Computed values

| formula | symmetry | functional | heat of formation [eV atom⁻¹] |
|---|---|---|---|
| Cs2Zn3N2Se | P6/mmm | PBE+D3(BJ) | -0.12 |